amorphous HfO2 with 6.7 OH per nm², surface O atom (bonded to 2 Hf, and to B of the adsorbate; 1.6 Å below the adsorbate-free surface's top heavy atom) beside intact adsorbed BCl3, coverage 0.84 per nm² by HSE06 ΔSCF on r2SCAN+rVV10 geometries (remark: its lab check passed, but had no case like this; one small patch, and a learned potential made the glass; a bond of the surface opens) => O 1s core-level binding energy (CLBE, from the surface's pre-adsorption vacuum level, aligned to one measured peak) 535.81 eV, ΔE_B(O 1s) relative to the substrate line 1.46 eV
wurtzite GaN with Y on 8.33% of the cation sites, (0001) film at -2% biaxial strain, one quasi-random Ga44Y4N48 cell, uniform polarization reversal through the layered hexagonal structure by r2SCAN+rVV10 => saddle-point volume per cation site 24.27 Å^3, c/a ratio at the transition state 1.765, theoretical energy band gap (at the transition state) 2.20 eV
beta-N₄Si₃ [P6₃/m], Feᵢ defect, charge 0, spin 1, about S6 symmetry, nucleus: Fe with 6 N at 2.47 to 2.48 Å and 6 Si at 2.77 Å, part of the defect and with the most spin by PBEsol on HSE06 geometries => spin density integrated over the atom's Voronoi cell 2.151 electrons
unsupported 3-cation-layer ZrO₂ (001) slab cleaved from the monoclinic P21/c phase, without adsorbed species by r2SCAN+rVV10 (remark: not checked against measurements; it may have no barrier to the lower form; only metastable; the k-mesh can miss a band edge) => surface ionization potential on the side where the vacuum level lies higher 7.31 eV, depth of the valence band maximum below the lower of the two surface vacuum levels 7.08 eV, electron affinity E_ea of the termination with the higher vacuum energy 3.38 eV, electron affinity of the surface with the lower vacuum level 3.15 eV, theoretical energy band gap (counting any surface states) 3.93 eV
organosilicate glass (SiCOH) with two methyl groups to three Si (modelled as Si27C18O45H54), reaction Si-O + HBr → Si-Br + H-O of one molecule with one Si-O bond, at one 1.62 Å bond picked as typical, with the attacked Si bonded to 4 O, and the leaving O to 2 Si at an angle of 139° to the bond by r2SCAN+rVV10 (remark: not checked against measurements; the glass is a bond-switching model) => insertion energy of the intact molecule from the gas phase to a site beside the bond in the empty glass -0.38 eV
SiCl₄ on the unpassivated, Ti-terminated (111) surface of TiN, adsorbed without dissociation, 1.08/nm² by r2SCAN+rVV10 (remark: this method missed its lab check; the slab's magnetism is unchecked; the slab's magnetism is probably much exaggerated; at best metastable, as a reacted form is lower in r2SCAN+rVV10) => adsorption energy, defined as E(adsorbate/surface) − E(surface) − E(free adsorbate) -0.84 eV
an interstitial O2 molecule in amorphous In-Ga oxide (In:Ga = 2:1), at a site beside a void where it rests at charge 0 as a triplet O2 molecule, with O bonded to no metal, and O bonded to no metal, Fermi level at the conduction band minimum, against O2 gas by hybrid DFT (HSE06) (remark: a learned potential made the glass; not checked against measurements, and a related check on crystals missed; without dispersion; one site in one model) => defect formation energy E^f[X^q] for q = 0 1.02 eV, defect formation energy E^f[X^q] for q = -1 0.60 eV, defect formation energy E^f[X^q] for q = -2 0.92 eV
MoF₃⁻ formation through loss of neutral NH₂ in DEA to gaseous MoF₃(NH₂) by r2SCAN-D4//ωB97X-D3(BJ) (remark: not checked against measurements; a ground state's spin is unsure) => thermochemical onset at 0 K 1.76 eV
reaction MoCp(CO)2* → Mo(CO)2* + (Cp)* on Mo(111) by r2SCAN+rVV10//rev-vdW-DF2 (remark: the same calculation in rev-vdW-DF2 missed its lab check; DFT didn't follow the whole path) => E_TS − E_IS, with the adsorbed reactant as initial state 1.46 eV
otherwise H-terminated Si(110), band of the Si-Cl stretch of Cl bonded to Si (mixed with the motion of the slab's own bonds; one mode per cell) at the reacting site before the step Cl* + H* → HCl(g) (at two bonded surface atoms (Si-Cl and Si-H)), lateral cell size 1.3 nm² by DFT (PBEsol) (remark: not checked against measurements) => IR intensity per cell with the field normal to the surface 13 km/mol
α-quartz SiO2 [P3221], Cr on Si's site, charge -1, spin 3/2, about C2 symmetry, nucleus: O with 2 Si at 1.60 to 1.63 Å, 3.62 Å from the atom with the most spin, mean of 2 alike by hybrid DFT (HSE06) => ¹⁷O HFC principal value A_ii (lowest in magnitude) -0.47 MHz, intermediate-magnitude principal value of the ¹⁷O hyperfine tensor -0.50 MHz, principal component of A(¹⁷O) with the largest absolute value -1.20 MHz, core-polarization contribution to the ¹⁷O isotropic hyperfine coupling constant 0.02 MHz
gaseous Al(acac)⁻, doublet, anion of: (acetylacetonato)aluminium by ωB97X-D3(BJ) => distance from central Al to ligand O 1.818 Å, θ(O–Al–O) 97 °